Calculated properties

Compound	Space group	Theory	Formation energy per atom [eV atom⁻¹]	experimental value
Cr₂MoMn	R3̄m	MACE-MPA-0 (machine-learned potential)	0.10	-
CdInBiTe	R3m	GGA-PBEsol	-0.14	-
Bi₄Se₄I₃Cl	Cm	r2SCAN+D3(BJ)	-0.65	-
Mg₂TiO₄ (magnesium orthotitanate)	P3̄m1	GGA-PBEsol	-2.85	Mg2TiO4 (Fd-3m): formation enthalpy = -2163.3 kJ/mol (298 K)